DFT results

[DFT (r2SCAN)] CrMo3Ru2 (R-3m), -1.2% biaxial strain in the (11-20) plane: lowest optical phonon at the zone centre (negative if imaginary) = 81.11 cm⁻¹
[PET-OMAD-S (machine-learned potential)] CIn2LaRu2 (P4/mmm): lowest optical phonon at the zone centre (negative if imaginary) = -35.00 cm⁻¹